First-principles data

RbLi2YCl6 (R-3), +1.8% shear strain between [0001] and [1-100]
functional: HSE06
remark: without LO-TO splitting
top optical phonon: 314 cm-1

PdPtCuHf (Pmmm)
functional: SevenNet-l3i5 (machine-learned potential)
remark: without LO-TO splitting
top optical phonon: 196 cm-1

Al2GaScN4 (P3m1), under uniaxial strain of -0.5% in the [0001] direction
functional: PBEsol
remark: without LO-TO splitting
top optical phonon: 761 cm-1

AuLaSi2 (R-3m)
functional: PBEsol
remark: without LO-TO splitting
top optical phonon: 277 cm-1